Computed values

## H–Si(111) (one Si–H bond per surface Si), band of the symmetric C-H stretch of CH3 bonded to Si (3 modes per cell) at the reacting site after the step Si-H* + SiMe3(NMe2) → Si-SiMe3* + HNMe2, cell area 1.2 nm²
r²SCAN+rVV10 results
remark: the product may have lower forms
ω_harm (intensity-weighted mean): 3010 cm-1
Morse-estimated fundamental ν_01: 2882 cm-1
harmonic band position after H → D exchange: 2163 cm-1